First-principles data

| compound | system | functional | remark | result |
|---|---|---|---|---|
| F-terminated α-cristobalite SiO2(101) (4.9 F nm⁻²) | etch step (*O)SiF3 + H2O(g) → *OH + SiF3(OH)(g) (H2O breaking the last Si-O back bond; once the site has reacted with 2 HF), periodic slab with a lateral area of 1.63 nm² | RPBE//r²SCAN+rVV10 | not checked against measurements | adsorption energy of the pre-reaction complex (negative if exothermic) -0.02 eV; energy of the separated products relative to the separated reactants -0.17 eV; reaction energy ΔE at the most favourable site found (isolated reactants to isolated products) -0.20 eV; reaction energy before product desorption (relative to isolated reactants) -0.17 eV; desorption energy E_des of the volatile product 0.00 eV |
| otherwise H-terminated Si(110) | reaction Si3H8(g) → SiH(SiH3)2* + H* (dissociative adsorption) at two top atoms that surface each other across a trough (bare Si and bare Si), 1.25 nm² slab cell | r²SCAN+rVV10 | not checked against measurements | precursor-state adsorption energy before reaction (negative = bound) -0.33 eV; reaction energy from separated reactants to product -2.58 eV |